Computed values

Compound  Symmetry  Case  Method  Surface energy [J/m²]
CsScZr2SbTe  P4mm  (001) facet, another cut  r²SCAN  0.49
titanium aluminum carbide (Ti4AlC3)  P63/mmc  (10-10) facet  r²SCAN  2.15
intermetallic ErIr2Al3  P6/mmm  (21-31) facet  r²SCAN  1.70
titanyl nitrate (TiO(NO3)2)  Fdd2  (010) facet  r²SCAN+U+rVV10  0.27